DFT results

crystal  case  functional  remark  interlayer shear mode of rigid layers [cm-1]  interlayer breathing mode of rigid layers [cm-1]
bilayer GaSe-structure Ga₂SeTe in AbbA CbbC stacking with Se faces meeting at the interface (Te-Ga-Ga-Se below, Se-Ga-Ga-Te above)  stacking listed bottom to top, anions in uppercase  optB86b-vdW  not checked against measurements  15.7  22.6
bilayer of H-WSeTe (Te-W-Se from the bottom) on H-WSeTe (Se-W-Te from the bottom) in AbA BaB stacking  stacking listed bottom to top, anions in uppercase  optB86b-vdW  not checked against measurements  17.5  24.6